DFT results

formula, case, functional, remark, "reaction energy E_rxn, non-interacting separate adsorbates [eV]"
HCOOH* → HCOO* + H* on Ir(111) precovered with 2.9 PF3/nm², lateral cell area: 1.03 nm², rev-vdW-DF2, not checked against measurements, -0.55
"SiH3CH3(ads) → CH3(ads) + SiH3(ads) on CoSi2(111) (Si termination, Co precoverage 5.4 nm⁻²)", lateral cell area: 1.12 nm², rev-vdW-DF2, not checked against measurements; an adsorbed state may be short-lived; it may split as it lands; the program warned about an electronic state, -0.55